Simulation summary

AgSn (space group I4/m, tetragonal); PET-OMAD-S (machine-learned potential); average volume per atom 21.7 Å³ per atom